First-principles data

[rev-vdW-DF2] SiBr2 adsorbed on Si-terminated HfSi(210) (axes b < c < a) (remark: this method missed its lab check on binding energies; some starts fell apart, so it may be short-lived): harmonic-oscillator adsorption free energy at 10 Pa, 200 °C = -1.59 eV, harmonic-oscillator adsorption free energy at 10 Pa, 300 °C = -1.33 eV, harmonic-oscillator adsorption free energy at 10 Pa, 400 °C = -1.07 eV
[RPBE//rev-vdW-DF2] CH3NC(CH3)NCH2* on Al-terminated Ni2Al3(10-11) (remark: the same calculation in rev-vdW-DF2 missed its lab check on binding energies): harmonic-oscillator adsorption free energy at 10 Pa, 200 °C = -1.39 eV, harmonic-oscillator adsorption free energy at 10 Pa, 300 °C = -1.08 eV, harmonic-oscillator adsorption free energy at 10 Pa, 400 °C = -0.77 eV
[r²SCAN+rVV10//rev-vdW-DF2] CH3NC(CH3)NCH2 adsorbed on Co/Si-terminated CoSi2(110) (remark: the same calculation in rev-vdW-DF2 missed its lab check on binding energies): harmonic-oscillator adsorption free energy at 10 Pa, 200 °C = -2.18 eV, harmonic-oscillator adsorption free energy at 10 Pa, 300 °C = -1.87 eV, harmonic-oscillator adsorption free energy at 10 Pa, 400 °C = -1.56 eV
[optB88-vdW//rev-vdW-DF2] EtCpH on Rh(100), EtCpH: 1-ethylcyclopentadiene (remark: the same calculation in rev-vdW-DF2 missed its lab check on binding energies): harmonic-oscillator adsorption free energy at 10 Pa, 200 °C = -1.22 eV, harmonic-oscillator adsorption free energy at 10 Pa, 300 °C = -0.92 eV, harmonic-oscillator adsorption free energy at 10 Pa, 400 °C = -0.63 eV
[RPBE//rev-vdW-DF2] Al(N(CH3)2)2(EtCp) adsorbed on Al-terminated NiAl(100) (remark: the same calculation in rev-vdW-DF2 missed its lab check on binding energies; an adsorbate's ring lies on the surface, and has nearly left its metal; some starts fell apart, so it may be short-lived): harmonic-oscillator adsorption free energy at 10 Pa, 200 °C = 0.09 eV, harmonic-oscillator adsorption free energy at 10 Pa, 300 °C = 0.48 eV, harmonic-oscillator adsorption free energy at 10 Pa, 400 °C = 0.87 eV
[RPBE//rev-vdW-DF2] Al(C2H5)I2 on aluminum-terminated D0₂₃-structured ZrAl3(110) (remark: the same calculation in rev-vdW-DF2 missed its lab check on binding energies; some starts fell apart, so it may be short-lived): harmonic-oscillator adsorption free energy at 10 Pa, 200 °C = 0.29 eV, harmonic-oscillator adsorption free energy at 10 Pa, 300 °C = 0.58 eV, harmonic-oscillator adsorption free energy at 10 Pa, 400 °C = 0.86 eV
[optB88-vdW//rev-vdW-DF2] C6H6 adsorbed on Mo/Si-terminated tetragonal MoSi2(110) (remark: the same calculation in rev-vdW-DF2 missed its lab check on binding energies): harmonic-oscillator adsorption free energy at 10 Pa, 200 °C = 0.31 eV, harmonic-oscillator adsorption free energy at 10 Pa, 300 °C = 0.54 eV, harmonic-oscillator adsorption free energy at 10 Pa, 400 °C = 0.76 eV
[optB88-vdW//rev-vdW-DF2] SiBr2I2* on Si-terminated Mo5Si3(110) (remark: the same calculation in rev-vdW-DF2 missed its lab check on binding energies): harmonic-oscillator adsorption free energy at 10 Pa, 200 °C = -1.04 eV, harmonic-oscillator adsorption free energy at 10 Pa, 300 °C = -0.76 eV, harmonic-oscillator adsorption free energy at 10 Pa, 400 °C = -0.48 eV
[optB88-vdW//rev-vdW-DF2] CH3CHCHN(CH3)CH3 adsorbed on Al/Cu-terminated θ-CuAl2(101) (remark: the same calculation in rev-vdW-DF2 missed its lab check on binding energies): harmonic-oscillator adsorption free energy at 10 Pa, 200 °C = 0.33 eV, harmonic-oscillator adsorption free energy at 10 Pa, 300 °C = 0.60 eV, harmonic-oscillator adsorption free energy at 10 Pa, 400 °C = 0.87 eV
[optB88-vdW//rev-vdW-DF2] H2O adsorbed on the Al/Ru termination of RuAl(110) (remark: the same calculation in rev-vdW-DF2 missed its lab check on binding energies): harmonic-oscillator adsorption free energy at 10 Pa, 200 °C = 0.52 eV, harmonic-oscillator adsorption free energy at 10 Pa, 300 °C = 0.72 eV, harmonic-oscillator adsorption free energy at 10 Pa, 400 °C = 0.92 eV
[RPBE//rev-vdW-DF2] SiH3Cl* on ScSi(010) (Sc/Si termination, cell with c < a < b) (remark: the same calculation in rev-vdW-DF2 missed its lab check on binding energies; some starts fell apart, so it may be short-lived): harmonic-oscillator adsorption free energy at 10 Pa, 200 °C = 0.49 eV, harmonic-oscillator adsorption free energy at 10 Pa, 300 °C = 0.74 eV, harmonic-oscillator adsorption free energy at 10 Pa, 400 °C = 0.98 eV
[optB88-vdW//rev-vdW-DF2] cyclo-C(CH2)CHCHCHCH_ads at the Ir(100) surface (remark: the same calculation in rev-vdW-DF2 missed its lab check on binding energies): harmonic-oscillator adsorption free energy at 10 Pa, 200 °C = -2.69 eV, harmonic-oscillator adsorption free energy at 10 Pa, 300 °C = -2.39 eV, harmonic-oscillator adsorption free energy at 10 Pa, 400 °C = -2.10 eV
[optB88-vdW//rev-vdW-DF2] C2H2 adsorbate on the Si-terminated (021) surface of ZrSi2 (axis setting c < a < b) (remark: the same calculation in rev-vdW-DF2 missed its lab check on binding energies): harmonic-oscillator adsorption free energy at 10 Pa, 200 °C = -1.17 eV, harmonic-oscillator adsorption free energy at 10 Pa, 300 °C = -0.91 eV, harmonic-oscillator adsorption free energy at 10 Pa, 400 °C = -0.65 eV
[RPBE//rev-vdW-DF2] (CH3)2NNH2 on Pt(111) (remark: the same calculation in rev-vdW-DF2 missed its lab check on binding energies): harmonic-oscillator adsorption free energy at 10 Pa, 200 °C = 0.71 eV, harmonic-oscillator adsorption free energy at 10 Pa, 300 °C = 0.98 eV, harmonic-oscillator adsorption free energy at 10 Pa, 400 °C = 1.24 eV
[optB88-vdW//rev-vdW-DF2] NiCl2 adsorbed on Ni(111) (remark: the same calculation in rev-vdW-DF2 missed its lab check on binding energies): harmonic-oscillator adsorption free energy at 10 Pa, 200 °C = -1.87 eV, harmonic-oscillator adsorption free energy at 10 Pa, 300 °C = -1.62 eV, harmonic-oscillator adsorption free energy at 10 Pa, 400 °C = -1.37 eV
[RPBE//rev-vdW-DF2] HfI3 adsorbed on the Hf/N termination of HfN(100) (remark: the same calculation in rev-vdW-DF2 missed its lab check on binding energies): harmonic-oscillator adsorption free energy at 10 Pa, 200 °C = -1.41 eV, harmonic-oscillator adsorption free energy at 10 Pa, 300 °C = -1.12 eV, harmonic-oscillator adsorption free energy at 10 Pa, 400 °C = -0.83 eV
[rev-vdW-DF2] cyclo-CH(SiH3)CHCHCHCH/Ti5Si3(0001) (Si/Ti termination) (remark: this method missed its lab check on binding energies; the program warned about an electronic state; some starts fell apart, so it may be short-lived): harmonic-oscillator adsorption free energy at 10 Pa, 200 °C = -1.31 eV, harmonic-oscillator adsorption free energy at 10 Pa, 300 °C = -1.02 eV, harmonic-oscillator adsorption free energy at 10 Pa, 400 °C = -0.74 eV
[optB88-vdW//rev-vdW-DF2] CH3Br on W(110) (remark: the same calculation in rev-vdW-DF2 missed its lab check on binding energies): harmonic-oscillator adsorption free energy at 10 Pa, 200 °C = 0.28 eV, harmonic-oscillator adsorption free energy at 10 Pa, 300 °C = 0.50 eV, harmonic-oscillator adsorption free energy at 10 Pa, 400 °C = 0.72 eV
[r²SCAN+rVV10//rev-vdW-DF2] Al(C2H5)2(dmap) adsorbed on Al/Cu-terminated η2-CuAl(001) (axes b < c < a), dmap: 1-dimethylamino-2-propoxide (remark: the same calculation in rev-vdW-DF2 missed its lab check on binding energies): harmonic-oscillator adsorption free energy at 10 Pa, 200 °C = -0.86 eV, harmonic-oscillator adsorption free energy at 10 Pa, 300 °C = -0.55 eV, harmonic-oscillator adsorption free energy at 10 Pa, 400 °C = -0.25 eV
[optB88-vdW//rev-vdW-DF2] SiCl2I2 adsorbed on Ni/Si-terminated NiSi(010) (axes b < a < c) (remark: the same calculation in rev-vdW-DF2 missed its lab check on binding energies): harmonic-oscillator adsorption free energy at 10 Pa, 200 °C = 0.40 eV, harmonic-oscillator adsorption free energy at 10 Pa, 300 °C = 0.65 eV, harmonic-oscillator adsorption free energy at 10 Pa, 400 °C = 0.91 eV
[r²SCAN+rVV10//rev-vdW-DF2] MoH2Cp2 adsorbed on Mo(110) (remark: the same calculation in rev-vdW-DF2 missed its lab check on binding energies; an adsorbate's ring lies on the surface, and has nearly left its metal; some starts fell apart, so it may be short-lived): harmonic-oscillator adsorption free energy at 10 Pa, 200 °C = -3.82 eV, harmonic-oscillator adsorption free energy at 10 Pa, 300 °C = -3.53 eV, harmonic-oscillator adsorption free energy at 10 Pa, 400 °C = -3.26 eV